Simulation summary

Crystal & Space group & System & measured & Method & Remark & Surface energy per unit area [J/m2] \\
\hline
(11-20)-oriented rhombohedral bismuth surface & R-3m & film thickness 6.8 Å & Bi (phase not stated): mean surface energy = 0.55 J/m² (523 K) & PBE+D3(BJ) & doubtful: it includes the strain energy of another functional's geometry & 0.7 \\